DFT results

* clean, distorted cubic TaN(100) surface, surface Ta atom (bonded to 5 N, and to O of the adsorbate; 0.6 Å below the adsorbate-free surface's top heavy atom) beside intact adsorbed H2O2, at a coverage of 0.65/nm²: PBEsol ΔSCF on r2SCAN+rVV10 geometries (remark: its lab check passed, but had no case like this; the thin slab distorts; the surface is metastable, as it has a lower form; the slab is probably too thin, so it may be 0.4 eV off; its calibration, in a metal, may not carry over; at best metastable, as a reacted form is lower) BE(Ta 4f7/2) relative to the Fermi edge with single-line experimental calibration 23.71 eV
* clean Ta(110), surface Ta atom (bonded to 10 Ta, and to 2 Cl and Al of the adsorbate; 0.2 Å above the adsorbate-free surface's top heavy atom) beside reacted AlCl3 (split into Al (on Ta) and 3 × Cl (on Ta)), at a coverage of 0.81/nm²: RPBE ΔSCF on r2SCAN+rVV10 geometries (remark: its lab check passed, but had no case like this; other products may be lower) BE(Ta 4f7/2) relative to the Fermi edge with single-line experimental calibration 22.37 eV, Ta 4f7/2 core-level shift with respect to the substrate line 0.80 eV